r²SCAN gives Ti5InN4 [P63/mmc, no. 194] a calculated density of 6.00 g cm⁻³, an E_compound − E_competing phases of 14 meV atom⁻¹, a cohesive energy E_c of 6.14 eV per atom and a total density of states (TDOS) at E_F of 0.49 per eV per atom.
r²SCAN gives the (111) surface of Cd2RuSb [P42/mnm, no. 136] a surface formation energy of 0.87 J/m2.